PtAl (P4/mmm), (101) slab, 12.8 Å thick layer by PBEsol → density of states within about 0.2 eV of the Fermi energy 0.279 states/eV per atom
HfZrC2 (P4/mmm) by LDA (VWN) → density of states within about 0.2 eV of the Fermi energy 0.145 states/eV per atom